Computed values

We ran r²SCAN on HSE06 geometries on Al on B's site next to B on N's site in h-BN in P63/mmc (at the measured lattice, charge -1, spin 1/2, about Cs symmetry, nucleus: B with 3 N at 1.53 to 1.59 Å and 1 B at 1.82 Å, 1.82 Å from the atom with the most spin) (remark: in a test radical the isotropic part was over 25% off the all-electron value) and found that its isotropic ¹¹B hyperfine coupling constant is -14.9 MHz and its axial part b of the boron-11 hyperfine tensor (where A∥ = a + 2b) is 2.11 MHz.